When Co<sub>4</sub>Mn<sub>3</sub>Si in I4/mmm is calculated with the study of a magnetic slab (r2SCAN), the surface moment enhancement Δm of the element with the largest magnetic moment is 0.54 μB.